Simulation summary

formula  space group  system  method  result
SrLaCu2Sb2  P-3m1, trigonal  K dopant on a La site (K_{La}), 1 in 4  r2SCAN+SOC  substitution energy 1.92 eV
V4Mn3Mo  Im-3m, cubic  -  LDA (VWN)  calculated band gap 0.00 eV